Simulation summary

crystal, space group, method, calculated electronic band gap [eV]
Cu2ZnSiSe3S, "Cm, no. 8", GW (G0W0@r²SCAN), 1.9
Li7RhO6, "R3, no. 146", HSE06, 1.0
IrSb3 (iridium triantimonide), "Im-3, no. 204", GW (G0W0@r²SCAN), 0.5
Bi4Mn6O19, "I23, no. 197", HSE06, 0.1